First-principles data

We ran harmonic transition-state theory on optB88-vdW//rev-vdW-DF2 on the reaction H2O* + O* → 2 OH* on Mo(110) precovered with 10.7 O per nm² (1.12 nm² cell) (remark: the same calculation in rev-vdW-DF2 missed its lab check on clean surfaces' barriers; the layer rearranges into a lower form than its reference; the layer has a lower arrangement that the search missed) and found that its log10 k_fwd (s⁻¹ per site, unit coverages) at 200 °C is 9.0, its log10 k_fwd (s⁻¹ per site, unit coverages) at 300 °C is 9.6 and its log10 k_fwd (s⁻¹ per site, unit coverages) at 400 °C is 10.0.
We ran harmonic transition-state theory on optB88-vdW//rev-vdW-DF2 on the reaction cyclo[C(C(C)(CH3))CCHC(CH3)(O)CHCH]* + O* → cyclo[C(C(C)(CH2))CCHC(CH3)(O)CHCH]* + OH* on Ru(10-11) (remark: the same calculation in rev-vdW-DF2 missed its lab check on barriers) and found that its log10 k_fwd (s⁻¹ per site, unit coverages) at 200 °C is -1.4, its log10 k_fwd (s⁻¹ per site, unit coverages) at 300 °C is 1.1, its log10 k_fwd (s⁻¹ per site, unit coverages) at 400 °C is 2.8 and its base-10 logarithm of the per-site reverse rate constant in s⁻¹ at 300 °C and unit coverages is 4.8.
When the reaction Rh(cod)* → Rh* + cod* on Rh(211) (cod: 1,5-cyclooctadiene) is calculated with harmonic transition-state theory on RPBE//rev-vdW-DF2 (remark: DFT didn't follow the whole path), the log10 of the rate constant of the forward reaction in s⁻¹ at 200 °C is -4.3, the log10 of the rate constant of the forward reaction in s⁻¹ at 300 °C is -1.4, the log10 of the rate constant of the forward reaction in s⁻¹ at 400 °C is 0.6 and the base-10 logarithm of the per-site reverse rate constant in s⁻¹ at 300 °C and unit coverages is 1.2.